Simulation summary

Ca₃GaN₃ in P4/mmm | MACE-MPA-0 (machine-learned potential) | compression modulus 73 GPa
hexagonal close-packed palladium | DFT-PBE | compression modulus 168 GPa; vs experiment: Pd (phase not stated): bulk modulus 193.1 GPa (single crystal, 300 K, from cubic single-crystal elastic constants)